Calculated properties

crystal; space group; case; functional; remark; result
Ni-Ag-Cu compound NiAgCu2; R3m, #160; (11-20) slab, film thickness 5.2 Å; r²SCAN; -; "density of states within about 0.2 eV of the Fermi level 0.547 states/eV per atom; spin polarisation near the Fermi level -33.92 %; largest spin moment on one atom 0.739 μB"
MgSc3In2; -; (10-10) film, about 9 Å thick ({211} on the underlying cubic axes); HSE06; -; density of states within about 0.2 eV of the Fermi level 0.679 states/eV per atom
Zr-Ru-Ni-Ga compound Zr3Ru2NiGa3; P-62m, #189; (10-10) slab, film thickness 12.3 Å; r²SCAN; -; density of states within about 0.2 eV of the Fermi level 0.669 states/eV per atom
Pd-Ga compound PdGa; P213, #198; (001) slab, film thickness 7.3 Å; HSE06; -; density of states within about 0.2 eV of the Fermi level 0.266 states/eV per atom
IrCu3; P4/nmm; (100) surface, 8.0 Å film; r²SCAN; -; density of states within about 0.2 eV of the Fermi level 0.584 states/eV per atom
Co-Ni compound Co4Ni; Immm, #71; (001) slab, film thickness 12.2 Å; HSE06; -; "density of states within about 0.2 eV of the Fermi level 0.367 states/eV per atom; spin polarisation near the Fermi level -29.27 %; largest spin moment on one atom 2.119 μB"
BaCo2Ge2; I4/mmm; (100) surface, 5.9 Å film; HSE06; -; density of states within about 0.2 eV of the Fermi level 0.217 states/eV per atom
Zr-W-Mo compound ZrW4Mo5; P4/mmm, #123; (101) slab, film thickness 12.4 Å; r²SCAN; -; density of states within about 0.2 eV of the Fermi level 0.704 states/eV per atom
Cs2UI6 (cesium uranium iodide); P-3m1, #164; (10-10) slab, film thickness 7.1 Å; PBEsol; doubtful; "density of states within about 0.2 eV of the Fermi level 1.229 states/eV per atom; spin polarisation near the Fermi level 100 %"
RuNi2Cu2; R-3m; (11-20) surface, 5.1 Å film; PBEsol; -; density of states within about 0.2 eV of the Fermi level 1.396 states/eV per atom
Hf4CN3 (11-20); P-3m1, #164; film thickness 7.9 Å; HSE06; -; density of states within about 0.2 eV of the Fermi level 0.388 states/eV per atom
Au6Cu3Ga2; P-1; (100) surface, 13.7 Å film; PBEsol; doubtful: the cells may differ in a second way, such as a distortion that only some of them made, so their differences needn't come from the stated change; density of states within about 0.2 eV of the Fermi level 0.352 states/eV per atom
Y-Sc-Cu-Ga compound YScCu2Ga2; P-3m1, #164; (11-20) slab, film thickness 4.2 Å; r2SCAN+D3(BJ)-ATM; -; density of states within about 0.2 eV of the Fermi level 0.885 states/eV per atom
La3ZnN (lanthanum zinc nitride); -; (11-20)-oriented slab, film thickness ~11 Å, plane indexed on the ordered lattice; PBEsol; -; density of states within about 0.2 eV of the Fermi level 0.952 states/eV per atom
Hf6Sb2As; -; (10-10)-oriented slab, thickness: approx. 13 Å, indexing: ordered cell, substitution: Nb for outermost Hf; HISS; -; density of states within about 0.2 eV of the Fermi level 0.545 states/eV per atom
Cu-Al compound Cu3Al2; R-3m, #166; (10-11) slab, film thickness 9.3 Å; PBEsol; doubtful; density of states within about 0.2 eV of the Fermi level 0.329 states/eV per atom